Calculated properties

## V [Im-3m]
r²SCAN results
crystal density: 6.38 g/cc
energy relative to competing phases: -1 meV atom⁻¹
cohesive energy: 4.65 eV atom⁻¹
DOS at EF: 1.67 per eV per atom
lab value: density = 6.1 g/cm³ (293 K), cohesive energy = 5.28 eV per atom (heat of sublimation)

## Pd5MnS [P4/mmm, no. 123]
r²SCAN results
crystal density: 9.68 g/cc
energy relative to competing phases: 0 meV atom⁻¹
cohesive energy: 4.17 eV atom⁻¹
DOS at EF: 0.39 per eV per atom

## K2Sb3Te6 [C2/m]
r2SCAN+rVV10 results
crystal density: 4.95 g/cc
energy relative to competing phases: 39 meV atom⁻¹
cohesive energy: 2.71 eV atom⁻¹
DOS at EF: 0.46 per eV per atom

## CuPN2 [I-42d]
rev-vdW-DF2 results
crystal density: 5.26 g/cc
energy relative to competing phases: -14 meV atom⁻¹

## tetragonal zircon VBiO4
r²SCAN results
crystal density: 6.26 g/cc
energy relative to competing phases: -61 meV atom⁻¹
cohesive energy: 5.17 eV atom⁻¹
lab value: density = 6.25 g/cm³ (dreyerite, X-ray)

## Ni2MgScGe2 [P21/m, no. 11], spin-unpolarized
r²SCAN results
crystal density: 6.07 g/cc
cohesive energy: 4.40 eV atom⁻¹
DOS at EF: 0.495 per eV per atom

## inverse spinel Ga2MgO4 [Imma, no. 74]
r2SCAN+U results
crystal density: 5.35 g/cc
energy relative to competing phases: 6 meV atom⁻¹
lab value: Ga2MgO4 (spinel, Fd-3m): density = 5.298 g/cm³ (X-ray density)

## CoSmSi [P4/nmm, no. 129], spin-unpolarized
r²SCAN results
crystal density: 7.05 g/cc
DOS at EF: 0.154 per eV per atom